| formula | symmetry | system | functional | remark | result |
|---|---|---|---|---|---|
| adsorbed SiH₃Cl → adsorbed SiH₃ + adsorbed Cl on Ni/Si-terminated NiSi(111) bearing 0.6 iPr-dad ligands per nm² | - | 1.54 nm² cell, iPr-dad: 1,4-diisopropyl-1,4-diazabutadiene | rev-vdW-DF2 | this method missed its lab check on clean surfaces' barriers; the saddle is mainly another motion than the bond's breaking; further bonds break past the saddle | reverse barrier height, Eb,rev, from products at infinite separation on the surface 1.55 eV; transition-state energy referenced to the vapour-phase reactant -0.24 eV |
| ferroelectric o-phase (Pca21) Hf₀.₅Zr₀.₅O₂ (001) layer between two grounded Mo (110) contacts | - | 8 cation planes thick, ordered alloy, bcc Mo strained to fit the film, abrupt single-domain model, polarization counted from cubic fluorite, with Mg in place of all the outermost cations and 1 O removed for each outermost cation at its top interface, polarized toward the top interface | r2SCAN+rVV10 | not checked against measurements; the film became distorted at an interface | out-of-plane polarization change ΔPz from cubic fluorite to the film-center structure at zero field 60.3 μC cm⁻²; electric displacement D at the film center 62.0 μC cm⁻²; out-of-plane strain ε33 at the film's midplane (reference: bulk at the same in-plane lattice) -0.1 %; mean out-of-plane polar shift between the cation and anion sublattices in the bulk 0.29 Å |
| bare buckled-dimer Ge(100), p(2×2) cell, following sulfur adsorption to 0.8 × 10¹⁴ cm⁻² | - | cell area 1.28 nm² | r2SCAN+rVV10 | - | back-bond scission count per cell 0 |
| subsurface interstitial O under the Al-terminated NiAl(100) surface | - | the most weakly bound atom of an adsorbed layer of 4.5 O atoms/nm² (3 per cell), with the others left on the surface, most stable site 2.15 to 4.3 Å deep | rev-vdW-DF2 | the layer reconstructs the surface, and other reconstructions may be lower; metastable, as a structure with a displaced host atom lies lower | perpendicular height of oxygen measured from the outermost atoms of the clean surface -3.28 Å; shortest O–Al distance 1.76 Å; shortest O–Ni distance 1.95 Å; distance between O and its nearest O neighbour in the adsorbed layer 6.11 Å; QTAIM charge of O -1.50 e |
| ferroelectric o-phase (Pca21) Hf₀.₅Zr₀.₅O₂ (111) layer between two grounded Ru (0001) contacts | - | 6 cation planes thick, ordered alloy, hcp Ru strained to fit the film, abrupt single-domain model, polarization counted from cubic fluorite, with Mg in place of all the outermost cations and 1 O removed for each outermost cation at its top interface, polarized toward the top interface, at the interface that the polarization points toward | r2SCAN+rVV10 | not checked against measurements; the film reconstructed here | interfacial separation (outermost film cations to first electrode plane) 2.63 Å; interface-plane rumpling on the electrode side 0.20 Å; net Bader charge on the half of the electrode adjacent to the interface -2.25 e/nm² |
| antipolar Pbca Hf₀.₅Zr₀.₅O₂ (100) slab in vacuum (6 cation layers) | - | indexing cell 10.0 × 5.2 × 5.1 Å, alternate-plane Hf/Zr order, substitution per face: 1 × (2 Cl for one O) per 27 Å² | r2SCAN+rVV10 | not checked against measurements | average Bader charge on the cations of cation plane 1, counting inwards from the surface (mean of the two sides) 2.57 e; average Bader charge on the cations of cation plane 2, counting inwards from the surface (mean of the two sides) 2.67 e; average Bader charge on the cations of cation plane 3, counting inwards from the surface (mean of the two sides) 2.67 e |
| ZrO₂ in the polar orthorhombic Pca2_1 structure with N substituted on 3.12% and F on 3.12% of the anion sites | - | stress: 0, cell: Zr₃₂O₆₀N₂F₂, polarization reversal path: lowest found without constraints, formula units switched: 32 | r2SCAN+rVV10 | not checked against measurements; its saddle is one of uniform reversal | ferroelectric switching energy barrier 42.9 meV per formula unit |
| Si-O scission by HOAc (aqueous, SiO₂ modeled as the cluster SiF₃-OSiH₃) | - | 3 extra explicit H2O, [etchant] = 1 M, associative alternative to the lowest pathway found | r2SCAN-D4/SMD//B3LYP-D4 | this method missed its lab check; a structure keeps a stray imaginary mode | overall free-energy barrier ΔG‡ (25 °C, largest climb from the reactants or any earlier minimum) 49.7 kJ/mol |
| baddeleyite-type HfO₂ | - | copper–scandium defect pair (Cuᵢ–Sc_Hf), charge -1, spin 1/2, about C1 symmetry, nucleus: O with 4 Hf at 2.09 to 2.30 Å and 1 Cu at 2.27 Å, 2.27 Å from the atom with the most spin | DFT-HSE06 | this charge is never the stable one | ¹⁷O A_iso -50.3 MHz; ¹⁷O dipolar hyperfine coupling T (A∥ = a_iso + 2T) -10.2 MHz; CQ(¹⁷O) 1.12 MHz; asymmetry parameter η 0.25; ∫(ρ↑ − ρ↓) dV over the atom's Voronoi cell 0.075 electrons; spin-up minus spin-down s occupation in the atom's PAW sphere 0.006 electrons |
| substitutional Y on the Ti site in amorphous Ti₄₇N₃₃O₂₀ | - | averaged over sites | RPBE on r2SCAN geometries | not checked against measurements; a learned potential made the glass | E_f of the substitutional defect relative to bulk Y and bulk Ti 0.69 eV |
| amorphous multicomponent oxide with In, Ga and Zn cations in a mole ratio of 2:3:1 | - | O atom (bonded to 2 In and 2 Ga at 1.86 to 2.23 Å), quenched sample no. 4, free of defects | DFT-r2SCAN | such values missed their lab check; a learned potential made the glass; the sign means little, as η is near 1 | oxygen-17 quadrupolar coupling C_Q 2.47 MHz; electric field gradient asymmetry parameter 0.91 |
| 4H-SiC | - | magnesium–arsenic defect pair (Mg_Si–As_Si), 4H polytype, charge +1, spin 1, on the hexagonal site of Si and the quasi-cubic site of Si, about Cs symmetry, nucleus: C with 3 Si at 1.84 to 1.85 Å and 1 Mg at 2.11 Å, 3.49 Å from the atom with the most spin, mean of 2 alike | DFT-HSE06 | - | ¹³C Fermi contact term a 17.0 MHz; axial component b of the carbon-13 hyperfine tensor (A∥ = a + 2b) 17.5 MHz; ∫(ρ↑ − ρ↓) dV over the atom's Voronoi cell 0.371 electrons; spin-up minus spin-down s occupation in the atom's PAW sphere 0.011 electrons; p-orbital spin population in the atom's PAW sphere 0.206 electrons |
| gas-phase abstraction Ru(acac)2(CO)2 + CH3 → Ru(CH3C(O)CHC(CH2)O)(acac)(CO)2 + CH4 | - | acac: acetylacetonate | ωB97M-V//ωB97X-D3(BJ) | this method missed its lab check on transition metals' reaction enthalpies | heat of reaction ΔH at 298 K -42.4 kJ/mol; Gibbs free energy change for the reaction at 100 °C and 1 bar -40.0 kJ/mol; Gibbs free energy change for the reaction at 200 °C and 1 bar -39.5 kJ/mol; Gibbs free energy change for the reaction at 300 °C and 1 bar -38.9 kJ/mol; Gibbs free energy change for the reaction at 400 °C and 1 bar -38.3 kJ/mol |
| SiO₂ on Si₀.₇₅Ge₀.₂₅(001) pseudomorphic to Si | - | Si dangling bond (backed by two Si and one Ge, a centre of the Pb family) with added O near the interface, 0.9 Å deep in Si₀.₇₅Ge₀.₂₅, measured from interface 1 | TASK | one site in one model; a lower structure may be missing; the passivant also bonds to other atoms; includes a wider rearrangement of the stack; its rebonding leaves an atom further out short of a bond; the same calculation in HSE06 missed its lab check | 0/-1 CTL relative to the Si₀.₇₅Ge₀.₂₅ VBM 0.75 eV |
| hydroxylated MgO(111), with 13.1 bridging OH per nm² | - | F atom (bonded to C; accepting an H bond from O; one of 2 alike) of intact adsorbed CF2, coverage 1.09 per nm² | r2SCAN+rVV10 | at best metastable, as a reacted form is lower | internuclear distance of the fluorine-carbon bond 1.42 Å; H···A hydrogen-bond length (accepted from O) 2.19 Å; vertical distance above the highest heavy atom of the adsorbate-free surface 2.3 Å |
| alpha-quartz SiO2 | P3221 | Hf on Si's site next to Sn on Si's site, charge -1, spin 1/2, about C1 symmetry, nucleus: O with 1 Hf at 1.87 Å and 1 Sn at 1.99 Å, 1.99 Å from the atom with the most spin | r2SCAN on HSE06 geometries | a lower, rearranged state exists; in a test radical the isotropic part was over 25% off the all-electron value | ¹⁷O A_iso -12.0 MHz; ¹⁷O dipolar hyperfine coupling T (A∥ = a_iso + 2T) -2.14 MHz |
| a single Co adatom on Al(111) with Sn in a quarter of its top layer | - | - | RPBE | the same calculation in r2SCAN+rVV10 missed its lab check on metal adatoms; the adatom is metastable, as it's lower once it enters or rearranges the surface; functionals disagree on its spin; the added element's arrangement is assumed | ΔE_ads from the free atom (negative = exothermic) -3.610 eV |
| the reaction SiH3CH3* → SiH2CH3* + H* on Si-terminated C54-TiSi2(111) precovered with 1.7 C6H6 per nm² | - | 1.82 nm² cell | optB88-vdW//rev-vdW-DF2 | the same calculation in rev-vdW-DF2 missed its lab check on clean surfaces' barriers | reverse barrier height, Eb,rev, from products at infinite separation on the surface 0.38 eV |
| homogeneous gas reaction RhCl₃ + GeH₂ → Rh(GeH₂Cl)Cl₂ (bond insertion) | - | - | transition-state theory with Eckart tunneling on r2SCAN-D4//ωB97X-D3(BJ) | the same calculation in ωB97M-V missed its lab check on rates; in ωB97M-V at 300 °C it's limited by collisions, so only an upper bound; a ground state's spin is unsure; needs a change of spin, so may be far slower; overstated, as the saddle lies below the reactants; may be far slower at low pressure | log10(k∞/cm³ molecule⁻¹ s⁻¹) at 100 °C on the singlet surface -9.5; log10(k∞/cm³ molecule⁻¹ s⁻¹) at 200 °C on the singlet surface -9.5; log10(k∞/cm³ molecule⁻¹ s⁻¹) at 300 °C on the singlet surface -9.4; log10(k∞/cm³ molecule⁻¹ s⁻¹) at 400 °C on the singlet surface -9.4 |
| S at the O site near the interface of a-HfO₂ on ML MoS₂ | - | within a-HfO₂, 1.4 Å beyond interface 2, first shell of 3 Hf | HSE06+D3(BJ) | one site in one model; a metastable level; includes a wider rearrangement of the stack; this method missed its lab check; includes rebonding | frozen-geometry +1 → 0 transition level above the valence-band top of monolayer MoS₂ 2.17 eV; structural relaxation energy after vertical charging, q = +1 to q = 0 1.39 eV; ΔQ between the relaxed geometries of charge states +1 and 0 14.9 amu^½ Å |
| MoH2(EtCp)2 adsorbed on Mo(110) precovered with 9.1 CO per nm² | - | A = 1.75 nm² | rev-vdW-DF2 | this method missed its lab check on clean surfaces; an adsorbate's ring lies on the surface, and has nearly left its metal; an adsorbed state may be short-lived; it may split as it lands | ΔΔE_ads vs. clean surface (positive = weaker binding) 1.58 eV |
| sapphire (Al₂O₃) | - | vacancy–carbon defect pair (Vac_O–C_Al), M_tot = 0 μ_B at q = +1, M_tot = 1 μ_B at q = 0, metastable state at q = +1 | DD-r2SCAN | it has rearranged away from the named sites; one charge is never the lowest (negative U) | mass-weighted atomic displacement between the relaxed +1 and 0 charge states 1.66 amu^½ Å; maximum atomic displacement between charge states +1 and 0 0.17 Å |
| bare Ru(0001) | - | C atom (bonded to H and 2 C, and to Ru of the surface; C-C 1.44 to 1.46 Å, C-surface Ru 2.24 Å) of intact adsorbed Ru(acac)3, coverage 0.63 per nm² | r2SCAN on r2SCAN+rVV10 geometries | partly dissociated, with a bond stretched by over 18% | atoms-in-molecules (AIM) charge on C in the ground state -0.13 e; Bader atomic charge q(C) in the core-hole final state, hole charge counted -1.19 e; Bader electrons gained by the adsorbate upon core-hole creation (overestimates the charge transfer) 0.87 |
| gas-phase SnHCl₃···BH₃ adduct formed prior to ligand exchange to SnH₂Cl₂ and BH₂Cl | - | 2S+1 = 1 | ωB97M-V//ωB97X-D3(BJ) | not checked against measurements | ΔH_298 with respect to the isolated reactants -39.9 kJ/mol |